Calculations on the F$_{\mathrm{i}}$-Sc$_{\mathrm{Si}}$ associate in 4H-silicon carbide (polytype 4H, defect charge 0, local symmetry C1) with r2SCAN meta-GGA yield a length of the defect's F-C bond of 1.428 Å and a total spin moment m$_{spin}$ of 0 Bohr magnetons. With r2SCAN meta-GGA, we obtain for a silicon vacancy (V_Si) in the vicinity of the Si(001)-Si$_2$N$_2$O interface (0.9 Å into the Si from interface 2, at a site bonded to 1 N + 1 O + 2 Si, Fermi level at the VBM of Si, against Si) (remark: one site in one model; the carrier is trapped on other atoms nearby; not checked against measurements) a formation energy (q = -1) of 3.08 eV. Calculations on gaseous Cu(hfac)(vtms) (name: (hexafluoroacetylacetonato)(vinyltrimethylsilane)copper) with binary-encounter-Bethe (BEB) theory on G0W0 levels//ωB97X-D3(BJ) (remark: not checked against measurements) yield a Maxwellian electron-impact ionization rate coefficient at T$_e$ = 2 eV of 5.2e-16 m³/s, a Maxwellian electron-impact ionization rate coefficient at T$_e$ = 3 eV of 4.6e-15 m³/s, a Maxwellian electron-impact ionization rate coefficient at T$_e$ = 5 eV of 3.4e-14 m³/s and a Maxwellian electron-impact ionization rate coefficient at T$_e$ = 10 eV of 2.1e-13 m³/s. Calculations on the Re$_{\mathrm{Al}}$ defect in alpha-alumina (No. 167) (N↑ − N↓ equivalent to 2 μB at q = 0 and 1 μB at q = -1) with HISS + one-dimensional multiphonon theory with HSE06 coupling (remark: other routes probably dominate; such values missed their lab check badly, and real capture can be far faster) yield a direct multiphonon electron capture cross-section at 300 K, charge state 0 of 1.4e-22 cm². Calculations on HF$_2$⁻-mediated aqueous-phase cleavage of the Si-O bond at Si(OH)$_2$-O in the ring Si(OH)$_2$O(SiH$_2$O)$_4$, standing for SiO$_2$ (3 additional explicit H₂O, etchant at 1 mol L⁻¹, associative reaction path) with ωB97M-V/C-PCM//B3LYP-D4 (remark: this method missed its lab check; no saddle was found, so a constrained structure stands in for it) yield a G(TS2) − G(separated reactants) for Si–O bond breaking with H transfer at 25 °C of 42.8 kJ/mol. Calculations on substitutional Si on the Al site at the As-core 30° Shockley partial in aluminum arsenide (AlAs) (No. 216) (Burgers vector 1/6⟨112⟩, line along ⟨110⟩, glide plane (111), core structure: glide set, with its core atoms paired along the line, one defect per 16.1 Å of line) with HSE06 on r2SCAN geometries (remark: the same calculation in r2SCAN missed its lab check in Si; includes the potential of a charged line, which depends on the cell) yield a binding energy to the dislocation in charge state +1 (positive = attractive) of 0.07 eV. Calculations on Cr migration by the vacancy mechanism in Au (Fm-3m) (on Au's site, paired with a vacancy of Au) with r2SCAN meta-GGA yield a net atomic charge of Cr from Bader analysis, lowest-energy state of 1.05 e, a Cr magnetic moment in the lowest-energy configuration of 3.82 Bohr magnetons, a defect-induced volume change upon relaxation, lowest-energy state of -8.6 Å³ and a closest Cr-Au contact in the lowest-energy structure of 2.87 Å. With LAK on r2SCAN geometries, we obtain for an O atom (bonded to 2 Ga and 2 Zn; to 2 Ga and 1 Zn without the defect; 2.25 Å from the defect) at an O vacancy holding two H (charge 0; as two H on metals; the missing O was bonded to 1 Ga and 3 Zn; nearest metals Zn at 1.6 Å, Ga at 2.0 Å, Zn at 2.2 Å, Zn at 2.3 Å and Ga at 3.3 Å) in amorphous Ga-Zn oxide (Ga:Zn = 1:5) (remark: such values missed their lab check; a learned potential made the glass) an oxygen-17 quadrupolar coupling C_Q of -4.45 MHz. With G0W0@ωB97X-D3(BJ)//ωB97X-D3(BJ), we obtain for gaseous Te(NEtMe)2 (name: bis(ethylmethylamido)tellurium) (remark: not checked against measurements) a binding energy of the occupied level numbered 14 from the HOMO, degenerate sets counted once of 15.7 eV, a binding energy of the occupied level numbered 15 from the HOMO, degenerate sets counted once of 16.2 eV, a binding energy of the occupied level numbered 16 from the HOMO, degenerate sets counted once of 18.0 eV, a binding energy of the occupied level numbered 17 from the HOMO, degenerate sets counted once of 19.3 eV, a binding energy of the occupied level numbered 18 from the HOMO, degenerate sets counted once of 20.5 eV and a binding energy of the occupied level numbered 19 from the HOMO, degenerate sets counted once of 21.6 eV. With PBEsol on r2SCAN geometries, we obtain for Nb on W's site in amorphous W50Si20N30 (mean over sites) (remark: not checked against measurements; a learned potential made the glass) a substitutional formation energy referenced to bulk Nb and bulk W of -1.11 eV. With RPBE ΔSCF on r2SCAN+rVV10 geometries, we obtain for a surface Ta atom (bonded to 5 N, and to N of the adsorbate; 0.7 Å below the adsorbate-free surface's top heavy atom) beside intact adsorbed trisilylamine on distorted cubic TaN(100) without adsorbates (coverage = 0.65/nm2) (remark: its lab check passed, but had no case like this; the thin slab distorts; the surface is metastable, as it has a lower form; the slab is probably too thin, so it may be 0.4 eV off; at best metastable, as a reacted form is lower; a bond of the surface opens) a ΔE$_B$(Ta 4f7/2) relative to the substrate line of -0.27 eV. With harmonic transition-state theory on RPBE//rev-vdW-DF2, we obtain for the reaction CH3CH2I* → C2H5* + I* on Mo(110) precovered with 2.3 (EtCp) per nm² (1.75 nm² cell) (remark: the barrier may be too high, as the path starts above the reactants' lowest state; the barrier may be too low, as DFT didn't follow the whole path; any barrier to entering the layer is left out) a log10 of the reactive uptake coefficient at 300 °C, excluding site blocking by the layer of -12.7.